{"compound": "reaction 4 Ru(Me-amd)2(CO)2(g) + 3 SiCl4(g) + 10 H2(g) → Ru4Si3(s) + 8 CH3NCCH2(g) + 4 C2H4(g) + 8 CO(g) + 12 HCl(g) + 8 NH3(g)", "system": "Me-amd: N,N'-dimethylacetamidinate", "method": "ωB97M(2) with measured sublimation enthalpies and rev-vdW-DF2's formation energy of the solid", "remark": "the same calculation in ωB97M-V missed its lab check", "reaction enthalpy at 298 K [eV]": 22.53}